{"compound": "Al(CH3CH(CH2)CH3) adsorbed on Al/Co-terminated CoAl(110)", "method": "rev-vdW-DF2", "q_ads (Bader) [e]": 0.88, "ΔΦ upon adsorption (1 adsorbate per 0.91 nm²) [eV]": -0.44, "maximum harmonic vibrational wavenumber of the adsorbate [cm⁻¹]": 3001}
{"compound": "gaseous IrH3", "system": "name: iridium trihydride", "method": "ωB97M-V//ωB97X-D3(BJ)", "spin multiplicity of the lowest electronic state": 1}
{"compound": "amorphous In-Ga-Zn oxide (In:Ga:Zn = 2:1:1)", "system": "O atom (bonded to 2 In, 1 Ga and 1 Zn; 3.51 Å from the defect) at an O vacancy (charge 0; the missing O was bonded to 3 In and 1 Zn; nearest metals Zn at 1.7 Å, In at 1.8 Å, In at 2.2 Å, In at 2.6 Å and Zn at 3.5 Å)", "method": "r2SCAN meta-GGA", "remark": "such values missed their lab check; a learned potential made the glass", "¹⁷O NMR quadrupolar coupling parameter C_Q [MHz]": 2.35, "quadrupolar asymmetry parameter η_Q": 0.61}
{"compound": "gas-phase reaction RuCp2 → Ru(cyclo[CCHCHCHCH])Cp + H", "method": "r2SCAN+rVV10//PBE0-D3(BJ)", "remark": "not checked against measurements", "molar enthalpy of reaction at 298 K [kJ/mol]": 456.2}